Ni10Mg2AsP3 in C2; DFT-PBEsol; volume: 12.2 Å³ per atom
Ga2Au4Ag4Sb in C2/m; DFT (r2SCAN); volume: 18.2 Å³ per atom
Sn4TeS7 in Fmm2; r²SCAN+D3(BJ); volume: 27.4 Å³ per atom
NiCoZr2Ge2 in P-4m2; SevenNet-0 (machine-learned potential); volume: 15.9 Å³ per atom
CdZnSi2As4 in C2; DFT (r2SCAN); volume: 22.7 Å³ per atom
BiMgCs in P4/nmm; DFT (r2SCAN); volume: 38.6 Å³ per atom
ZrHf2S3Se3 in R3; rev-vdW-DF2; volume: 23.5 Å³ per atom
CsRbPb2Bi2 in Imm2; DFT-PBEsol; volume: 38.5 Å³ per atom